Simulation summary

Ba₂RhPt₃Sn₄ (space group P4̄m2, #115)
functional: r²SCAN
Ba 5p orbital occupancy per atom: 6.0
occupied Ba 5p band centre relative to EF: -13.40 eV
Rh 4d orbital occupancy per atom: 8.6
occupied Rh 4d band centre relative to EF: -2.07 eV
Pt 5d orbital occupancy per atom: 9.1
occupied Pt 5d band centre relative to EF: -3.32 eV

NbRhAl (space group P63/mmc)
functional: r²SCAN
Nb 4d orbital occupancy per atom: 4.2
occupied Nb 4d band centre relative to EF: -2.67 eV
Rh 4d orbital occupancy per atom: 8.4
occupied Rh 4d band centre relative to EF: -3.12 eV
Al 3p orbital occupancy per atom: 2.1
occupied Al 3p band centre relative to EF: -3.49 eV

C₁₉H₃₀I₂N₅Rh (space group P1, #1)
functional: r2SCAN+rVV10
N 2p orbital occupancy per atom: 3.2
band center ε_2p − E_VBM of occupied N states: -5.83 eV
H 1s orbital occupancy per atom: 0.7
band center ε_1s − E_VBM of occupied H states: -5.67 eV
Rh 4d orbital occupancy per atom: 7.8
band center ε_4d − E_VBM of occupied Rh states: -1.99 eV

La2NiPdO6 (space group P21/c)
functional: r2SCAN+U
Pd 4d orbital occupancy per atom: 7.9
band center ε_4d − E_VBM of occupied Pd states: -3.63 eV
O 2p orbital occupancy per atom: 4.9
band center ε_2p − E_VBM of occupied O states: -2.47 eV

Ba3Zn3Ge2 (space group Cmcm)
functional: r²SCAN
Ba 5p orbital occupancy per atom: 6.0
occupied Ba 5p band centre relative to EF: -13.89 eV
Zn 3d orbital occupancy per atom: 10
occupied Zn 3d band centre relative to EF: -7.27 eV
Ge 4s orbital occupancy per atom: 1.8
occupied Ge 4s band centre relative to EF: -7.93 eV

Ba₂Rh₆SnAs (space group R3̄, #148)
functional: r²SCAN
Ba 5p orbital occupancy per atom: 6.0
occupied Ba 5p band centre relative to EF: -13.70 eV
Rh 4d orbital occupancy per atom: 8.4
occupied Rh 4d band centre relative to EF: -2.51 eV
Sn 5s orbital occupancy per atom: 1.4
occupied Sn 5s band centre relative to EF: -8.15 eV

BaSr₂Eu₂Cl₁₀ (space group I4/mmm, #139)
functional: r2SCAN+rVV10
Cl 3p orbital occupancy per atom: 5.6
band center ε_3p − E_VBM of occupied Cl states: -5.33 eV

C₁₂H₈N₄S (space group C2/c, #15)
functional: r2SCAN+rVV10
C 2p orbital occupancy per atom: 2.8
band center ε_2p − E_VBM of occupied C states: -4.94 eV
H 1s orbital occupancy per atom: 0.7
band center ε_1s − E_VBM of occupied H states: -5.75 eV
N 2p orbital occupancy per atom: 3.5
band center ε_2p − E_VBM of occupied N states: -3.43 eV

AuInAs₂ (space group P2/m, #10)
functional: r²SCAN
Au 5d orbital occupancy per atom: 9.5
occupied Au 5d band centre relative to EF: -5.29 eV
In 5s orbital occupancy per atom: 1.5
occupied In 5s band centre relative to EF: -4.69 eV
In 5p orbital occupancy per atom: 1.5
As 4s orbital occupancy per atom: 1.7

CeAl₂CmO₆ (space group Imm2, #44)
functional: r2SCAN+U
Cm 6d orbital occupancy per atom: 1.1
ε_6d − E_VBM (Cm, occupied states): -5.08 eV
Cm 5f orbital occupancy per atom: 7.1
ε_5f − E_VBM (Cm, occupied states): -2.97 eV
O 2p orbital occupancy per atom: 5.0
band center ε_2p − E_VBM of occupied O states: -4.66 eV

C₆H₁₄O₆ (space group P2₁, #4)
functional: r2SCAN+rVV10
C 2p orbital occupancy per atom: 2.6
band center ε_2p − E_VBM of occupied C states: -5.10 eV
H 1s orbital occupancy per atom: 0.6
band center ε_1s − E_VBM of occupied H states: -5.36 eV
O 2p orbital occupancy per atom: 4.8
band center ε_2p − E_VBM of occupied O states: -3.64 eV

Zr₂Ni₂Ga (space group P4/mbm, #127)
functional: r²SCAN
Ga 4p orbital occupancy per atom: 2.5
occupied Ga 4p band centre relative to EF: -2.72 eV